Simulation summary

| crystal | space group | theory | g(E_F) [per eV per atom] |
|---|---|---|---|
| tetragonal ZnGa5Al4 | I4, No. 79 | DFT (r2SCAN) | 0.37 |
| orthorhombic TbZn2 | Imma, No. 74 | DFT (r2SCAN) | 0.57 |
| cubic NaCeIrH6 | F-43m, No. 216 | DFT (r2SCAN) | 0.37 |
| orthorhombic Pa2NiSi3 | Pmm2, No. 25 | DFT (r2SCAN) | 1.05 |